Ga7RuSi8O28 (P1, #1)
functional: r²SCAN
volume: 11.1 Å³ per atom